Simulation summary

amorphous gallium-zinc oxide (1:2 Ga:Zn), Zn atom (bonded to 4 O; 3.60 Å from the defect) at interstitial H (charge -1; as H on metal; nearest metals Ga at 1.7 Å, Zn at 1.7 Å, Ga at 2.6 Å, Zn at 2.9 Å and Zn at 3.3 Å) by r²SCAN (remark: such values missed their lab check; a learned potential made the glass; usually not the lowest form at this charge) → ⁶⁷Zn NQCC (C_Q) -19.9 MHz, electric-field-gradient (EFG) asymmetry η 0.81
O-assisted conversion of the EtCp ligand on Rh(100) (EtCp* + O* → cyclo[C(CHCH3)CHCHCHCH]* + OH*) by r²SCAN+rVV10//rev-vdW-DF2 (remark: the same calculation in rev-vdW-DF2 missed its lab check; a lower path, on which other bonds change too, may exist) → activation barrier from reactants adsorbed at infinite separation 0.93 eV
gaseous PbCl, name: lead monochloride by G0W0@ωB97X-D3(BJ)//ωB97X-D3(BJ) (remark: not checked against measurements) → binding energy of occupied level 1, counted from the highest, with levels of like energy grouped 7.0 eV, binding energy of occupied level 2, counted from the highest, with levels of like energy grouped 10.9 eV, binding energy of occupied level 3, counted from the highest, with levels of like energy grouped 11.0 eV, binding energy of occupied level 4, counted from the highest, with levels of like energy grouped 11.2 eV, binding energy of occupied level 5, counted from the highest, with levels of like energy grouped 15.7 eV, binding energy of occupied level 6, counted from the highest, with levels of like energy grouped 16.4 eV
bare Ta(110), W atom (in ClW; bonded to Cl, and to 4 Ta of the surface) of reacted WCl5 (split into ClW (on Ta) and 4 × Cl (on Ta)), coverage 0.81 per nm² by r²SCAN on r²SCAN+rVV10 geometries (remark: other products may be lower) → Q_Bader of W (ground state) -0.06 e, final-state Bader charge of W, including the core-hole charge -0.50 e, gain in QTAIM electron population of the adsorbate due to the core hole (exaggerates the charge transfer) 1.38
rutile TiO2 [P42/mnm], Ga on Ti's site next to interstitial H, charge -1, spin 1/2, about C1 symmetry, nucleus: Ti with 6 O at 1.86 to 2.05 Å, 2.88 Å from the atom with the most spin by HSE (remark: hardly checked against measurements for such a metal; much of the isotropic part may be the PAW potential's error; the orbital term is left out, and may be large) → principal titanium-47 hyperfine parameter closest to zero -0.65 MHz, intermediate-magnitude principal value of the ⁴⁷Ti hyperfine tensor 1.46 MHz, largest-magnitude principal value of the ⁴⁷Ti hyperfine tensor 3.04 MHz, core-polarization (CP) term of the ⁴⁷Ti contact hyperfine interaction 4.21 MHz
amorphous gallium-zinc oxide (5:1 Ga:Zn), O atom (bonded to 3 Ga; 2.71 Å from the defect) at an O vacancy with one H 2.1 Å away (charge -1; as H on metal; the missing O was bonded to 3 Ga; the metals nearest to the vacant site are Ga at 1.5 Å, Ga at 1.6 Å, Ga at 2.1 Å, Ga at 3.2 Å and Zn at 3.3 Å) by HSE06 on r²SCAN geometries (remark: such values missed their lab check; a learned potential made the glass; metals trap two of the electrons) → ¹⁷O C_Q 5.41 MHz
otherwise unpassivated Si(001)-(2×1) with Ge in the topmost layer, reaction B(C2H5)2* → BC2H5* + H* + C2H4(g) (β-hydride elimination; the group's β H atom goes to a surface Ge atom that is three or more bonds from its site) at the two atoms of one dimer (Ge-B(C2H5)2 and Ge-H), 2.36 nm² surface cell by RPBE//r²SCAN+rVV10 (remark: not checked against measurements) → reaction energy with products at infinite separation 2.10 eV
amorphous gallium-zinc oxide (2:1 Ga:Zn), Ga atom (bonded to 4 O; 3.33 Å from the defect) at interstitial H (charge -1; as H on metal; nearest metals Ga at 1.6 Å, Zn at 2.5 Å, Zn at 3.0 Å, Zn at 3.1 Å and Zn at 3.2 Å) by HSE06 on r²SCAN geometries (remark: such values missed their lab check; a learned potential made the glass; usually not the lowest form at this charge) → C_Q(⁷¹Ga) -15.6 MHz
Ni3 Si1 [Pm-3m, No. 221], ordered fcc (L1_2), tensile axis ∥ [111], σij = 0 except for the axial component by r²SCAN → tensile stress (true) at 1% extension 3.66 GPa, tensile stress (true) at 2.5% extension 8.67 GPa, tensile stress (true) at 5% extension 16.0 GPa, tensile stress (true) at 7.5% extension 21.8 GPa
amorphous gallium-zinc oxide (1:5 Ga:Zn), 12 O atoms (those within 4 Å of the defect) at an O vacancy holding one H (charge +1; as H on metal; the missing O was bonded to 2 Ga and 1 Zn; nearest metals Ga at 1.9 Å, Ga at 2.0 Å, Zn at 2.6 Å, Zn at 3.0 Å and Zn at 3.4 Å) by r²SCAN (remark: not checked against measurements; a learned potential made the glass; without the cell's charged background, about 0.2 eV higher per unit of positive charge) → average O 1s XPS binding-energy shift (initial-state approximation, referenced to the same atoms without the defect) 0.26 eV
Ir(acac)3(ads) → Ir(CH3C(O)CC(CH3)O)(acac)2(ads) + H(ads) on acac-precovered Ir(211) (1.1 acac/nm²), 1.82 nm² cell, acac: acetylacetonate by harmonic transition-state theory on rev-vdW-DF2 (remark: this method missed its lab check on clean surfaces' barriers; may be too fast, as any rise to the separated fragments isn't counted) → log₁₀ of the forward rate constant kf (s⁻¹) at 200 °C 4.8, log₁₀ of the forward rate constant kf (s⁻¹) at 300 °C 6.3, log₁₀ of the forward rate constant kf (s⁻¹) at 400 °C 7.4
CuAu-I ordered InGaAs2 [P-4m2], Os on Ga's site, In and Ga in alternate (001) planes (the real alloy is mostly random), charge +1 by r²SCAN (remark: such values missed their lab check, which had only other elements; one k-point can split like atoms by about 0.3 eV) → initial-state Ga 2p core-level binding energy shift relative to the pristine crystal for an atom 4.1 Å from the defect center 0.19 eV, initial-state chemical shift of the Ga 2p binding energy with respect to the defect-free host, averaged over 3 atoms located 4.2 Å from the center of the defect 0.18 eV, initial-state chemical shift of the In 3d binding energy with respect to the defect-free host, averaged over 8 atoms located 4.2 Å from the center of the defect 0.21 eV
wurtzite GaN, F_{N}–Mg_{Ga} complex, charge 0, spin 1/2, about C1 symmetry, nucleus: N with 4 Ga at 1.94 to 1.95 Å, 1.95 Å from the atom with the most spin by r²SCAN on HSE06 geometries (remark: this charge is never the stable one; in a test radical the isotropic part was over 25% off the all-electron value) → ¹⁴N isotropic hyperfine coupling constant 29.0 MHz, dipolar hyperfine coupling T of ¹⁴N (A∥ = A_iso + 2T) 3.02 MHz
gaseous Ru(CO)4(PH3)⁻, doublet, in loosely held pieces, anion of: tetracarbonyl(phosphine)ruthenium by ωB97X-D3(BJ) → Ru partial atomic charge (Hirshfeld) 0.07 e, Hirshfeld spin population ρ_spin(Ru) 0.29
amorphous InGaZnO4, O atom (bonded to 2 Ga and 1 Zn; 2.74 Å from the defect) at an O vacancy with one H 2.3 Å away (charge -1; as H on metal; the missing O was bonded to 1 In and 2 Ga; the metals nearest to the vacant site are Ga at 1.5 Å, Zn at 1.6 Å, Zn at 2.3 Å, Ga at 2.5 Å and Ga at 3.0 Å) by r²SCAN (remark: such values missed their lab check; a learned potential made the glass; metals trap two of the electrons, and in HSE06 such forms are almost never as stable as charge +1) → ¹⁷O C_Q 4.12 MHz, electric-field-gradient (EFG) asymmetry η 0.10
amorphous oxide with a metal composition of In:Ga:Zn = 10:1:1, In atom (neighbours O at 2.10, 2.15, 2.19, 2.29, 2.31 and 2.37 Å; nearest metal In at 3.32 Å), pristine, quenched model 6 by r²SCAN (remark: not checked against measurements; a learned potential made the glass) → initial-state In 1s core-level shift (CLS) from the mean In binding energy in the defect-free film 0.15 eV
the reaction Ni(CH3N(CH3)CH2C(CH3)O)* → Ni* + CH3N(CH3)CH2C(CH3)O* on Al-terminated NiAl(100) by harmonic transition-state theory on optB88-vdW//rev-vdW-DF2 (remark: the same calculation in rev-vdW-DF2 missed its lab check on barriers; an earlier saddle may be higher) → log₁₀ of the forward rate constant kf (s⁻¹) at 200 °C 7.2, log₁₀ of the forward rate constant kf (s⁻¹) at 300 °C 8.1, log₁₀ of the forward rate constant kf (s⁻¹) at 400 °C 8.7, log10 of the reverse rate constant in s⁻¹ at 300 °C, per site at unit coverages 4.8
palladium adatom on titanium (0001), unreacted on the surface by r²SCAN+rVV10 (remark: this method missed its lab check; the slab's magnetism may be an artefact) → atomic binding energy to the surface, referenced to the atom in vacuum (positive if bound) 4.99 eV
the gas-phase oxidative addition Cu(hfac) + CH3CH2I → Cu(C2H5)(hfac)I, hfac: hexafluoroacetylacetonate by ωB97X-D3(BJ) → ΔS‡(298 K, 1 bar) relative to separated reactants on the singlet surface -173.1 J/(mol K), ZPE(TS) − ΣZPE(isolated reactants) for the singlet path -0.2 kJ/mol
chlorine adatom on silver (110) by r²SCAN+rVV10 → distance to the closest Ag atom at the transition state for the easiest surface hop 2.57 Å, height above the topmost atom of the clean surface at the saddle point of the lowest-barrier hop 1.65 Å, Bader charge at the transition state of the lowest-barrier hop -0.59 e, magnitude of the adatom's Hirshfeld spin moment at the transition state of the lowest-barrier hop 0.00 Bohr magnetons
HN(CH3)2* → N(CH3)2* + H* on θ-CuAl2(101) (Al/Cu-terminated) by rev-vdW-DF2 (remark: this method missed its lab check) → transition-state energy relative to the adsorbed reactant 1.06 eV, apparent activation barrier, referenced to the gas-phase reactant -0.07 eV
MgZnO2 (Pmc21) with Mo on 6.25% of the Mg sites (1.3×10²¹ cm⁻³), ordered alloy, periodic array of neutral dopants, at the undoped r2SCAN lattice, site symmetry 1, no spin-orbit coupling by HSE06 on r²SCAN geometries (remark: not checked against measurements; another form is close in energy, and other methods may prefer it) → EF − EC (rigid-band approximation, undoped host at the same electron concentration) 1.103 eV, D(EF) for rigid bands of the pure host at matched electron density 2.2e+21 per eV per cm³
B4 ZnO, Sb_{Zn} center, charge state +2, 1 unpaired electron, free-carrier scattering neglected, defect concentration 1×10²⁰ cm⁻³, directionally averaged by HSE06 (partly with r²SCAN force constants) + T-matrix and Boltzmann transport (remark: the same calculation in r2SCAN missed its lab check on dopants that give free carriers; the defect's scattering is probably a little low; leaves out scattering by the defect's spin or reorientation) → relative lowering of the 300 K lattice thermal conductivity 63 %, thermal resistivity increment ΔW (300 K) 31 m K/kW
4H-SiC, Fe_{C} center, 4H, C_k site, q=+1, 1 unpaired e⁻, Fe displaced off the lattice site (interstitial adjacent to a vacancy), without carrier scattering, Nd = 1×10²⁰ cm⁻³, isotropic average by PBEsol (partly with r²SCAN force constants) + T-matrix and Boltzmann transport (remark: the same calculation in r2SCAN missed its lab check on dopants that give free carriers; leaves out scattering by the defect's spin or reorientation; may not be converged in the phonon mesh; from a small supercell, whose images affect the defect strongly) → lattice thermal conductivity κL at room temperature in the mass-only approximation for defect scattering 229 W/(m·K)